Relaxed structures from a DFT study of the reaction O-H* + O-BCl2* → (O)2BCl* + HCl (later ligand exchange; following O-H* + BCl3 → O-BCl2* + HCl; the grafted B is bonded to two O of the surface) on hydroxylated monoclinic HfO2(001), with 7.6 bridging OH per nm²

They can include metastable forms, forms that only their symmetry keeps from distorting, and reference structures, such as a clean host or a free molecule. Many lattices were held, and may come from another functional. Learned potentials proposed many of the starting structures, and made any amorphous part.

A slab (1 B, 2 Cl, 15 H, 32 Hf and 72 O atoms), relaxed in r2SCAN+rVV10 with the first 36 atoms held:
122
Lattice="10.179 0 0 0 10.3684 0 0 0 25" pbc="T T F"
H 3.292 1.962 6
H 8.381 1.962 6.001
H 3.289 7.146 6
H 8.379 7.145 6
O 3.831 1.323 6.473
O 8.92 1.324 6.473
O 3.829 6.508 6.472
O 8.919 6.507 6.472
H 0.565 0.193 6.641
H 5.654 0.192 6.641
H 0.564 5.377 6.64
H 5.653 5.374 6.643
O 4.339 3.886 6.775
O 9.429 3.885 6.775
O 4.34 9.07 6.774
O 9.429 9.07 6.774
O 1.188 0.791 7.1
O 6.277 0.791 7.099
O 1.187 5.975 7.099
O 6.276 5.973 7.1
Hf 2.993 4.966 7.691
Hf 8.083 4.966 7.691
Hf 2.994 10.15 7.691
Hf 8.083 10.15 7.691
Hf 5.069 2.406 7.925
Hf 10.158 2.406 7.924
Hf 5.069 7.59 7.924
Hf 10.158 7.59 7.924
O 1.733 3.438 8.218
O 6.823 3.437 8.218
O 1.733 8.621 8.218
O 6.823 8.621 8.218
O 3.591 1.225 9.029
O 8.681 1.225 9.029
O 3.592 6.409 9.028
O 8.681 6.409 9.028
O 4.036 3.889 9.309
O 9.121 3.885 9.311
O 4.034 9.07 9.303
O 9.124 9.071 9.299
O 0.813 1.65 9.826
O 5.899 1.651 9.832
O 0.812 6.83 9.829
O 5.899 6.832 9.837
Hf 2.464 2.775 10.193
Hf 7.55 2.777 10.204
Hf 2.465 7.953 10.194
Hf 7.553 7.958 10.189
Hf 4.699 0.213 10.643
Hf 9.783 0.222 10.646
Hf 9.788 5.398 10.648
Hf 4.708 5.395 10.665
O 1.302 4.267 10.934
O 1.298 9.45 10.923
O 6.388 9.45 10.925
O 6.398 4.266 10.953
O 3.13 1.327 11.587
O 8.212 1.331 11.599
O 3.126 6.509 11.617
O 8.214 6.51 11.595
O 8.702 9.024 11.841
O 3.621 3.836 11.868
O 8.717 3.844 11.884
O 3.613 9.019 11.859
O 0.358 0.905 12.51
O 5.444 0.89 12.52
O 0.361 6.085 12.513
O 5.44 6.061 12.55
Hf 2.044 4.939 12.815
Hf 7.141 10.131 12.8
Hf 2.063 10.158 12.777
Hf 7.169 4.949 12.852
Hf 9.335 7.565 13.23
Hf 4.309 2.398 13.258
Hf 9.368 2.4 13.281
Hf 4.259 7.559 13.268
O 0.898 3.454 13.587
O 5.99 3.478 13.608
O 0.841 8.714 13.586
O 5.922 8.676 13.584
O 2.735 1.268 14.15
O 7.794 1.285 14.167
O 2.645 6.437 14.229
O 7.801 6.488 14.167
O 3.206 3.932 14.421
O 3.145 9.129 14.421
O 8.243 9.143 14.386
O 8.301 3.969 14.485
O 10.102 1.696 15.23
O 4.994 1.761 15.249
O 4.936 6.93 15.216
O 10.08 6.96 15.167
Hf 1.57 8.015 15.416
Hf 1.681 2.714 15.497
Hf 6.801 2.747 15.532
Hf 6.727 7.931 15.498
Hf 3.772 0.21 15.769
Hf 8.81 0.183 15.783
Hf 3.786 5.322 15.776
Hf 8.848 5.464 15.943
O 0.571 4.369 16.14
O 5.563 4.409 16.258
O 0.501 9.607 16.304
O 5.581 9.597 16.275
H 6.208 5.153 16.533
O 7.203 6.36 16.618
O 7.407 1.203 16.694
O 2.402 1.25 16.707
H 6.216 10.237 16.685
H 1.13 10.258 16.697
O 2.618 6.689 16.848
O 8.05 3.764 16.937
O 8.062 8.899 16.893
O 2.892 3.86 16.989
H 0.903 4.699 16.992
O 2.96 8.95 16.984
B 3.282 7.739 17.452
H 8.536 8.295 17.488
H 3.345 3.281 17.609
H 7.965 3.689 17.891
Cl 9.774 6.296 18.161
Cl 4.51 7.396 18.672

A slab (1 B, 1 Cl, 14 H, 32 Hf and 72 O atoms), relaxed in r2SCAN+rVV10 with the first 36 atoms held:
120
Lattice="10.179 0 0 0 10.3684 0 0 0 25" pbc="T T F"
H 3.292 1.962 6
H 8.381 1.962 6.001
H 3.289 7.146 6
H 8.379 7.145 6
O 3.831 1.323 6.473
O 8.92 1.324 6.473
O 3.829 6.508 6.472
O 8.919 6.507 6.472
H 0.565 0.193 6.641
H 5.654 0.192 6.641
H 0.564 5.377 6.64
H 5.653 5.374 6.643
O 4.339 3.886 6.775
O 9.429 3.885 6.775
O 4.34 9.07 6.774
O 9.429 9.07 6.774
O 1.188 0.791 7.1
O 6.277 0.791 7.099
O 1.187 5.975 7.099
O 6.276 5.973 7.1
Hf 2.993 4.966 7.691
Hf 8.083 4.966 7.691
Hf 2.994 10.15 7.691
Hf 8.083 10.15 7.691
Hf 5.069 2.406 7.925
Hf 10.158 2.406 7.924
Hf 5.069 7.59 7.924
Hf 10.158 7.59 7.924
O 1.733 3.438 8.218
O 6.823 3.437 8.218
O 1.733 8.621 8.218
O 6.823 8.621 8.218
O 3.591 1.225 9.029
O 8.681 1.225 9.029
O 3.592 6.409 9.028
O 8.681 6.409 9.028
O 4.032 3.889 9.309
O 9.125 3.888 9.307
O 4.034 9.067 9.303
O 9.123 9.073 9.305
O 0.812 1.649 9.828
O 5.9 1.652 9.828
O 0.814 6.828 9.83
O 5.896 6.835 9.837
Hf 2.46 2.778 10.197
Hf 7.552 2.776 10.196
Hf 2.466 7.954 10.199
Hf 7.552 7.956 10.19
Hf 4.705 0.21 10.641
Hf 9.782 0.223 10.648
Hf 4.694 5.4 10.658
Hf 9.791 5.399 10.654
O 6.396 4.279 10.923
O 1.299 9.453 10.927
O 6.398 9.45 10.923
O 1.296 4.262 10.952
O 3.128 1.323 11.589
O 8.217 1.331 11.589
O 3.122 6.511 11.614
O 8.216 6.514 11.601
O 3.611 3.839 11.869
O 8.713 3.84 11.867
O 3.62 9.016 11.861
O 8.709 9.02 11.865
O 0.363 0.914 12.516
O 5.445 0.88 12.506
O 0.358 6.091 12.527
O 5.437 6.069 12.542
Hf 7.144 4.938 12.812
Hf 2.057 4.958 12.83
Hf 7.144 10.128 12.812
Hf 2.063 10.157 12.778
Hf 4.291 2.38 13.25
Hf 9.362 2.4 13.271
Hf 4.288 7.574 13.284
Hf 9.328 7.565 13.251
O 5.97 3.462 13.547
O 0.859 3.517 13.634
O 0.844 8.693 13.582
O 5.949 8.686 13.604
O 7.817 1.253 14.144
O 2.688 1.284 14.158
O 2.692 6.459 14.227
O 7.785 6.453 14.176
O 3.196 3.934 14.436
O 8.25 3.942 14.427
O 3.158 9.149 14.41
O 8.264 9.108 14.441
O 4.995 1.708 15.187
O 10.128 6.906 15.231
O 10.096 1.758 15.257
O 4.996 6.968 15.252
Hf 1.61 7.998 15.39
Hf 1.674 2.764 15.517
Hf 6.717 2.84 15.541
Hf 6.768 7.969 15.561
Hf 3.754 0.23 15.766
Hf 8.794 0.256 15.78
Hf 3.917 5.286 15.8
Hf 8.802 5.4 15.812
O 5.525 4.313 16.165
O 0.463 4.38 16.324
O 0.484 9.591 16.274
O 5.568 9.617 16.295
O 2.419 1.307 16.717
O 7.462 1.348 16.7
O 7.615 6.61 16.737
H 1.1 10.217 16.712
H 6.175 10.214 16.782
O 2.625 6.684 16.871
O 2.831 3.928 17.024
O 8.003 3.884 17.005
H 1.022 4.747 17.025
O 2.945 8.954 16.972
O 7.985 9.122 17.014
H 8.535 3.198 17.42
B 3.289 7.746 17.439
H 8.48 8.43 17.463
H 3.309 3.306 17.582
Cl 4.545 7.444 18.651

A slab (1 B, 1 Cl, 14 H, 32 Hf and 72 O atoms), relaxed in r2SCAN+rVV10 with the first 36 atoms held:
120
Lattice="10.179 0 0 0 10.3684 0 0 0 25" pbc="T T F"
H 3.292 1.962 6
H 8.381 1.962 6.001
H 3.289 7.146 6
H 8.379 7.145 6
O 3.831 1.323 6.473
O 8.92 1.324 6.473
O 3.829 6.508 6.472
O 8.919 6.507 6.472
H 0.565 0.193 6.641
H 5.654 0.192 6.641
H 0.564 5.377 6.64
H 5.653 5.374 6.643
O 4.339 3.886 6.775
O 9.429 3.885 6.775
O 4.34 9.07 6.774
O 9.429 9.07 6.774
O 1.188 0.791 7.1
O 6.277 0.791 7.099
O 1.187 5.975 7.099
O 6.276 5.973 7.1
Hf 2.993 4.966 7.691
Hf 8.083 4.966 7.691
Hf 2.994 10.15 7.691
Hf 8.083 10.15 7.691
Hf 5.069 2.406 7.925
Hf 10.158 2.406 7.924
Hf 5.069 7.59 7.924
Hf 10.158 7.59 7.924
O 1.733 3.438 8.218
O 6.823 3.437 8.218
O 1.733 8.621 8.218
O 6.823 8.621 8.218
O 3.591 1.225 9.029
O 8.681 1.225 9.029
O 3.592 6.409 9.028
O 8.681 6.409 9.028
O 4.034 3.891 9.3
O 9.123 3.887 9.308
O 4.032 9.068 9.306
O 9.125 9.073 9.303
O 0.814 1.644 9.822
O 5.897 1.653 9.837
O 0.815 6.824 9.83
O 5.896 6.837 9.838
Hf 2.463 2.776 10.188
Hf 7.555 2.772 10.202
Hf 2.464 7.954 10.202
Hf 7.553 7.957 10.188
Hf 4.703 0.207 10.646
Hf 9.785 0.224 10.648
Hf 4.695 5.399 10.656
Hf 9.785 5.398 10.655
O 6.395 4.276 10.926
O 1.297 9.448 10.934
O 6.399 9.454 10.921
O 1.283 4.248 10.956
O 3.127 1.321 11.583
O 8.218 1.323 11.595
O 3.118 6.509 11.62
O 8.209 6.512 11.597
O 3.611 3.83 11.832
O 8.713 3.838 11.873
O 3.618 9.013 11.87
O 8.709 9.016 11.856
O 0.375 0.926 12.51
O 5.438 0.869 12.526
O 0.356 6.102 12.523
O 5.425 6.056 12.549
Hf 7.14 4.935 12.812
Hf 2.054 4.956 12.812
Hf 7.142 10.13 12.803
Hf 2.072 10.16 12.785
Hf 4.284 2.397 13.235
Hf 9.325 7.569 13.244
Hf 9.392 2.403 13.292
Hf 4.277 7.563 13.304
O 5.979 3.455 13.564
O 0.826 8.711 13.595
O 5.949 8.664 13.583
O 0.851 3.557 13.674
O 2.72 1.289 14.148
O 7.795 1.275 14.156
O 2.643 6.449 14.248
O 7.788 6.459 14.164
O 3.236 3.941 14.35
O 8.252 3.944 14.434
O 8.253 9.124 14.415
O 3.143 9.15 14.42
O 10.078 1.748 15.245
O 4.973 1.783 15.246
O 10.096 6.922 15.265
O 4.955 6.986 15.262
Hf 1.58 8.034 15.414
Hf 6.763 2.742 15.511
Hf 6.735 7.952 15.531
Hf 1.702 2.805 15.567
Hf 3.743 0.25 15.771
Hf 8.823 0.221 15.773
Hf 3.746 5.278 15.801
Hf 8.796 5.384 15.805
O 5.587 4.429 16.201
O 5.587 9.634 16.25
O 0.494 9.616 16.31
O 0.31 4.309 16.433
O 2.332 1.237 16.685
O 7.472 1.289 16.703
H 6.173 5.047 16.695
O 7.456 6.483 16.708
H 6.198 10.227 16.739
H 1.13 10.302 16.653
O 2.728 4.004 16.84
O 2.575 6.741 16.868
O 7.901 3.847 16.989
H 0.996 4.687 17.014
O 2.978 8.989 16.984
O 8.006 9.027 16.96
B 3.299 7.771 17.425
H 8.47 3.226 17.453
H 8.46 8.395 17.522
Cl 4.578 7.397 18.593

A slab (1 B, 1 Cl, 14 H, 32 Hf and 72 O atoms), relaxed in r2SCAN+rVV10 with the first 36 atoms held:
120
Lattice="10.179 0 0 0 10.3684 0 0 0 25" pbc="T T F"
H 3.292 1.962 6
H 8.381 1.962 6.001
H 3.289 7.146 6
H 8.379 7.145 6
O 3.831 1.323 6.473
O 8.92 1.324 6.473
O 3.829 6.508 6.472
O 8.919 6.507 6.472
H 0.565 0.193 6.641
H 5.654 0.192 6.641
H 0.564 5.377 6.64
H 5.653 5.374 6.643
O 4.339 3.886 6.775
O 9.429 3.885 6.775
O 4.34 9.07 6.774
O 9.429 9.07 6.774
O 1.188 0.791 7.1
O 6.277 0.791 7.099
O 1.187 5.975 7.099
O 6.276 5.973 7.1
Hf 2.993 4.966 7.691
Hf 8.083 4.966 7.691
Hf 2.994 10.15 7.691
Hf 8.083 10.15 7.691
Hf 5.069 2.406 7.925
Hf 10.158 2.406 7.924
Hf 5.069 7.59 7.924
Hf 10.158 7.59 7.924
O 1.733 3.438 8.218
O 6.823 3.437 8.218
O 1.733 8.621 8.218
O 6.823 8.621 8.218
O 3.591 1.225 9.029
O 8.681 1.225 9.029
O 3.592 6.409 9.028
O 8.681 6.409 9.028
O 4.036 3.886 9.301
O 9.122 3.888 9.303
O 4.036 9.073 9.307
O 9.123 9.075 9.308
O 5.899 1.646 9.835
O 0.801 1.662 9.844
O 0.804 6.846 9.842
O 5.902 6.832 9.829
Hf 2.467 2.77 10.194
Hf 7.553 2.771 10.193
Hf 2.463 7.963 10.196
Hf 7.553 7.959 10.198
Hf 4.7 5.397 10.641
Hf 9.783 5.399 10.649
Hf 4.7 0.214 10.66
Hf 9.786 0.217 10.654
O 1.308 4.275 10.918
O 6.388 4.259 10.933
O 6.393 9.449 10.943
O 1.319 9.484 10.913
O 3.124 1.326 11.604
O 8.214 1.329 11.602
O 3.129 6.508 11.586
O 8.215 6.515 11.595
O 3.622 3.832 11.853
O 8.703 3.835 11.856
O 3.622 9.021 11.867
O 8.718 9.024 11.866
O 5.441 0.887 12.544
O 0.334 6.042 12.534
O 5.45 6.074 12.514
O 0.339 0.871 12.559
Hf 7.142 4.945 12.806
Hf 2.06 4.959 12.785
Hf 2.047 10.125 12.809
Hf 7.158 10.133 12.826
Hf 4.301 7.574 13.249
Hf 4.273 2.394 13.264
Hf 9.339 2.395 13.263
Hf 9.378 7.583 13.258
O 0.954 8.566 13.499
O 0.863 3.486 13.578
O 5.937 3.494 13.609
O 5.974 8.675 13.603
O 2.726 6.459 14.148
O 2.699 1.265 14.183
O 7.78 1.282 14.182
O 7.799 6.471 14.159
O 3.157 3.954 14.401
O 8.239 3.961 14.409
O 3.238 9.107 14.447
O 8.287 9.149 14.437
O 5.003 6.935 15.223
O 10.082 6.943 15.246
O 4.94 1.767 15.275
O 9.999 1.875 15.262
Hf 1.609 2.802 15.454
Hf 6.737 2.761 15.543
Hf 1.68 7.919 15.485
Hf 6.782 7.925 15.511
Hf 3.764 0.168 15.761
Hf 8.836 0.249 15.839
Hf 3.766 5.393 15.76
Hf 8.817 5.395 15.778
O 0.584 9.728 15.878
O 0.495 4.447 16.292
O 5.589 4.428 16.308
O 5.532 9.57 16.311
H 1.135 5.119 16.631
O 2.137 1.166 16.663
O 7.351 1.256 16.709
H 6.225 5.09 16.682
O 7.406 6.412 16.688
O 2.412 6.464 16.69
H 6.172 10.248 16.66
O 2.961 3.708 16.844
O 8.044 3.803 16.949
O 8.059 8.956 16.887
B 1.46 10.26 16.889
O 2.518 9.291 17.004
H 8.547 3.172 17.473
H 2.859 3.6 17.793
H 8.074 8.805 17.835
Cl 0.118 0.32 18.324

A slab (1 B, 1 Cl, 14 H, 32 Hf and 72 O atoms), relaxed in r2SCAN+rVV10 with the first 36 atoms held:
120
Lattice="10.179 0 0 0 10.3684 0 0 0 25" pbc="T T F"
H 3.292 1.962 6
H 8.381 1.962 6.001
H 3.289 7.146 6
H 8.379 7.145 6
O 3.831 1.323 6.473
O 8.92 1.324 6.473
O 3.829 6.508 6.472
O 8.919 6.507 6.472
H 0.565 0.193 6.641
H 5.654 0.192 6.641
H 0.564 5.377 6.64
H 5.653 5.374 6.643
O 4.339 3.886 6.775
O 9.429 3.885 6.775
O 4.34 9.07 6.774
O 9.429 9.07 6.774
O 1.188 0.791 7.1
O 6.277 0.791 7.099
O 1.187 5.975 7.099
O 6.276 5.973 7.1
Hf 2.993 4.966 7.691
Hf 8.083 4.966 7.691
Hf 2.994 10.15 7.691
Hf 8.083 10.15 7.691
Hf 5.069 2.406 7.925
Hf 10.158 2.406 7.924
Hf 5.069 7.59 7.924
Hf 10.158 7.59 7.924
O 1.733 3.438 8.218
O 6.823 3.437 8.218
O 1.733 8.621 8.218
O 6.823 8.621 8.218
O 3.591 1.225 9.029
O 8.681 1.225 9.029
O 3.592 6.409 9.028
O 8.681 6.409 9.028
O 4.031 3.889 9.313
O 9.124 3.885 9.305
O 4.034 9.07 9.308
O 9.124 9.072 9.303
O 0.813 1.647 9.825
O 5.901 1.649 9.831
O 0.815 6.829 9.825
O 5.898 6.833 9.835
Hf 2.462 2.774 10.197
Hf 7.555 2.772 10.198
Hf 2.462 7.958 10.197
Hf 7.551 7.958 10.191
Hf 4.703 0.214 10.649
Hf 9.786 0.22 10.646
Hf 9.793 5.396 10.646
Hf 4.693 5.406 10.659
O 1.3 4.258 10.943
O 6.387 4.27 10.929
O 6.391 9.449 10.933
O 1.306 9.457 10.927
O 3.13 1.328 11.6
O 8.22 1.324 11.592
O 3.12 6.52 11.609
O 8.216 6.509 11.592
O 3.616 3.841 11.884
O 8.711 3.838 11.863
O 3.621 9.024 11.874
O 8.704 9.018 11.856
O 0.375 0.919 12.508
O 5.448 0.889 12.522
O 0.367 6.09 12.505
O 5.433 6.079 12.54
Hf 7.133 4.935 12.806
Hf 2.058 4.954 12.825
Hf 7.143 10.127 12.815
Hf 2.07 10.157 12.793
Hf 9.334 7.552 13.232
Hf 4.291 2.388 13.271
Hf 9.385 2.397 13.267
Hf 4.262 7.579 13.287
O 0.866 3.534 13.638
O 5.963 3.479 13.585
O 0.832 8.699 13.552
O 5.94 8.677 13.607
O 2.697 1.284 14.183
O 7.822 1.268 14.154
O 2.714 6.414 14.214
O 7.782 6.449 14.156
O 8.264 3.933 14.421
O 3.133 9.148 14.442
O 8.258 9.106 14.42
O 3.208 3.922 14.475
O 5.021 1.734 15.221
O 10.112 1.76 15.229
O 10.112 6.868 15.193
O 4.989 6.951 15.262
Hf 6.798 2.71 15.51
Hf 1.674 2.765 15.545
Hf 6.766 7.964 15.535
Hf 1.485 8.156 15.457
Hf 3.74 0.249 15.81
Hf 8.899 0.172 15.791
Hf 3.78 5.392 15.773
Hf 8.819 5.384 15.773
O 5.558 4.394 16.236
O 0.409 9.536 16.24
O 5.583 9.625 16.259
O 0.434 4.35 16.373
O 7.526 1.293 16.709
H 6.162 4.983 16.738
O 7.497 6.482 16.694
H 6.203 10.209 16.746
O 2.558 1.463 16.763
O 2.546 6.773 16.831
O 7.955 3.851 16.979
O 3 9.022 17.045
O 7.961 9.033 16.993
O 2.831 4.052 17.062
H 0.995 4.721 17.071
B 3.281 7.783 17.425
H 8.46 3.187 17.459
H 8.481 8.389 17.481
H 3.294 3.381 17.578
Cl 4.573 7.298 18.556
